{"formula": "tetragonal Cu4 Nb5 Si4", "sg": "I4/m", "case": "Au substituting for Cu, 25% Au", "xc": "r2SCAN", "unit-cell edge length a [Å]": 10.30, "lattice constant c [Å]": 3.630, "⟨d⟩ from the doped site to its 12 NNs [Å]": 2.743, "volumetric strain based on volume per atom [%]": 3.575}
{"formula": "chalcopyrite copper aluminium ditelluride", "case": "Ni substituting for Cu, 1 in 8", "xc": "r2SCAN", "unit-cell edge length a [Å]": 6.032, "lattice constant c [Å]": 12.00, "⟨d⟩ from the doped site to its 4 NNs [Å]": 2.530, "volumetric strain based on volume per atom [%]": -0.410}
{"formula": "orthorhombic germanous oxide", "sg": "Pca2₁", "case": "H substituting for O, 1 in 16", "xc": "r2SCAN+rVV10", "unit-cell edge length a [Å]": 5.104, "length of lattice vector b [Å]": 5.232, "lattice constant c [Å]": 4.711, "⟨d⟩ from the doped site to its 3 NNs [Å]": 2.030, "volumetric strain based on volume per atom [%]": -0.327}
{"formula": "orthorhombic Ca1 Mg3 O4", "sg": "Cmmm", "case": "Y substituting for Ca, 1 in 6", "xc": "r2SCAN", "unit-cell edge length a [Å]": 6.235, "length of lattice vector b [Å]": 8.794, "lattice constant c [Å]": 3.108, "⟨d⟩ from the doped site to its 6 NNs [Å]": 2.250, "volumetric strain based on volume per atom [%]": 1.830}